Computed values

KNaH2S2 (#6), biaxial ε∥ = -1%, (001) plane by r²SCAN => static relative permittivity 10.9
TiSiC2 (P63mc) by GGA-PBE => calculated band-gap energy 1.02 eV
Si2Al3 (#71) by SevenNet-0 (machine-learned potential) (remark: doubtful: it relaxed to a cell whose proportions differ from the given one's by over 8%) => enthalpy of formation 0.14 eV atom⁻¹
Cd2SSe (#129) by TPSS (remark: doubtful: it includes the strain energy of another functional's geometry) => enthalpy of formation -0.51 eV atom⁻¹